{"compound": "K4HClBr2", "space_group": "P2/m", "system": "neutral Cu interstitial, 32-atom cell, from the pure elements", "method": "HSE06", "formation energy [eV]": 1.9}
{"compound": "Sc8Si3Te4Se", "space_group": "R-3m", "system": "neutral V_Sc (next to 1 Se, 2 Si and 3 Te), 32-atom cell, chemical potentials of the pure elements", "method": "r2SCAN", "formation energy [eV]": 2.9}
{"compound": "HgAg2SiOSe3", "space_group": "Cm", "method": "r2SCAN", "electron effective mass [m_e]": 0.17}
{"compound": "Zr2Si (dizirconium silicide)", "space_group": "I4/mcm", "system": "Sr_Zr, substituted fraction x = 1/16", "method": "r2SCAN", "remark": "doubtful: it includes the strain energy of another functional's geometry", "substitution energy [eV]": 3.4}
{"compound": "Al3YO6", "system": "film with its surfaces parallel to the (100) planes, ≈10-Å-thick layer with the outermost Al substituted by In, indices in the ordered crystal's lattice basis", "method": "r2SCAN", "remark": "doubtful: the cells may differ in a second way, such as a distortion that only some of them made, so their differences needn't come from the stated change", "ionization potential [eV]": 5.0}
{"compound": "BiUTe", "space_group": "P4/nmm", "method": "PBEsol", "density of states within about 0.2 eV of the Fermi level [states/eV per atom]": 2.521, "spin polarisation near the Fermi level [%]": 89.48, "largest spin moment on one atom [μB]": 2.430}
{"compound": "Zn2WTi5(100) surface", "space_group": "I4/mmm", "system": "slab thickness = 6.8 Å", "method": "PBEsol", "density of states within about 0.2 eV of the Fermi level [states/eV per atom]": 1.413}
{"compound": "Pb7MgSe8", "space_group": "C2/m", "method": "PET-OMat-S (machine-learned potential)", "shear modulus (Hill average) [GPa]": 22.71, "Young's modulus (Hill average) [GPa]": 58.00, "Poisson's ratio (Hill average)": 0.277}
{"compound": "YAu2Ga2", "space_group": "Cmme", "system": "Cd substituting for Ga (4-fold site), 1 in 12", "method": "PBEsol", "density of states within about 0.4 eV of the Fermi level [states/eV per atom]": 0.456}
{"compound": "1T-titanium disulfide", "space_group": "P-3m1", "system": "Cd_Ti, substituted fraction x = 1/9", "method": "r2SCAN+SOC", "remark": "doubtful: it includes the strain energy of another functional's geometry", "substitution energy [eV]": 5.3}
{"compound": "Ga4Ag3PdSrBa", "space_group": "I212121", "method": "PET-MAD-S 1.6 (machine-learned potential)", "transverse speed of sound in a polycrystal [km/s]": 1.722, "elastic Debye temperature [K]": 205.2}
{"compound": "Co2NiCu2", "space_group": "I4mm", "system": "(110) surface, 5.2 Å film", "method": "HISS", "remark": "doubtful: the cells may be in different spin or electronic states, so their differences needn't come from the stated change", "magnetic moment [μB/atom]": 1.0}
{"compound": "Hf2Sn3Se10", "space_group": "C2/m", "method": "r2SCAN+D3(BJ)", "volume [Å³/atom]": 26}
{"compound": "MnCa3N4", "space_group": "Pmn21", "system": "Na_Ca (site 1 of 2), substituted fraction x = 1/12", "method": "PBEsol", "density of states within about 0.4 eV of the Fermi level [states/eV per atom]": 0.358, "spin polarisation near the Fermi level [%]": 65.60, "net spin moment of the cell [μB]": 3, "largest spin moment on one atom [μB]": 0.607}
{"compound": "Sc3NiAu2", "space_group": "P-3m1", "system": "(10-10) surface, 12.1 Å film", "method": "BLYP", "remark": "doubtful: it includes the strain energy of another functional's geometry", "surface energy [J/m2]": 0.9}
{"compound": "CuBiO3", "space_group": "P21/c", "system": "(001) surface, 4.2 Å film", "method": "HSE06", "theoretical band gap [eV]": 1.9}
{"compound": "Ti2PSe2", "space_group": "R-3m", "system": "sheet, 3 layers", "method": "r2SCAN+rVV10", "work function [eV]": 5.5}
{"compound": "RuHf2Si2", "space_group": "P4/mbm", "method": "r2SCAN", "volume [Å³/atom]": 16}
{"compound": "Fe2YBSi", "space_group": "I4mm", "system": "neutral Si_B, simulation box of 25 atoms", "method": "r2SCAN", "density of states within about 0.4 eV of the Fermi level [states/eV per atom]": 0.503, "spin polarisation near the Fermi level [%]": 11.88, "net spin moment of the cell [μB]": 20.47, "largest spin moment on one atom [μB]": 2.201}
{"compound": "SbS2", "system": "Se substituting for S (next to 1 Sb) in a sheet, 1 in 20", "method": "MACE-MPA-0 (machine-learned potential)", "substitution energy [eV]": 0.0}
{"compound": "ordered YSc0.5Al0.5N2", "space_group": "I-4", "system": "Ge_Al, substituted fraction x = 1/4", "method": "PBEsol", "remark": "doubtful: the moment doesn't fit the electron count, so bands are partly filled on this k-mesh", "net spin moment of the cell [μB]": 0.676, "largest spin moment on one atom [μB]": 0.028}
{"compound": "BiSeBr", "system": "neutral Bi vacancy in a sheet, 36-atom cell, from the pure elements", "method": "mBEEF", "remark": "doubtful: it includes the strain energy of another functional's geometry", "formation energy [eV]": 4.0}
{"compound": "Sn5Ca3", "space_group": "Cmcm", "method": "PBEsol", "transverse speed of sound in a polycrystal [km/s]": 1.932, "elastic Debye temperature [K]": 213.4}
{"compound": "Cu4Ta5Ge4(101) surface", "space_group": "I4/m", "system": "slab thickness = 3.4 Å", "method": "PBEsol", "density of states within about 0.2 eV of the Fermi level [states/eV per atom]": 0.808}